Calculated properties

crystal  case  theory  remark  quadrupole coupling C_Q of ¹⁷O [MHz]
low-density a-InGaZnO4 (ρ = 4.75 g/cm³)  O atom (bonded to 1 In, 1 Ga and 2 Zn at 1.87 to 2.26 Å), defect-free, quenched sample 8  LAK on r2SCAN geometries  such values missed their lab check; a learned potential made the glass  -3.94